DFT results

amorphous HfO2 with 6.7 OH per nm², full inhibitor layer of hexanethiol (bound by HexSH + OH* → C6H13S* + H2O), 1.19 nm² cell, 4.2 molecules per nm²
functional: r²SCAN+rVV10
remark: one patch of a glass that a learned potential made; the full layer is unfavourable at 200 °C and 100 Pa
mean S–Hf bond distance between adsorbate and surface: 2.65 Å
mean net Bader charge of the largest adsorbed fragment per molecule: -0.59 e
change in the cell's dipole moment from the uninhibited surface (positive if its positive end points outward): -0.28 e Å

bare (100)-oriented TiN relative to amorphous Si3N4 with surface group densities of 4.3 nm⁻² for NH2 and 4.3 nm⁻² for NH, initial uptake of (2,4-dimethylpentadienyl)(ethylcyclopentadienyl)ruthenium after the inhibitor 3-hexyne (100 Pa; a full layer wherever it stays), precursor partial pressure 10 Pa
functional: transition-state theory on r²SCAN+rVV10 (no better than guessing on published processes)
remark: this method missed its lab check on sticking probabilities; first steps on ideal surfaces, not a film's selectivity; one patch of a glass that a learned potential made; the limits are for a further step that takes 1 s or no time; the slab has a lower form; this approach missed its lab check on selectivity; uptake on Si3N4 may be too low; uptake on TiN(100) is rough
lower bound of log10 of the TiN(100)-to-Si3N4 uptake-rate ratio at 150 °C: -45.8
log10 of the TiN(100)/Si3N4 uptake rate ratio, upper limit, at 150 °C: -38.1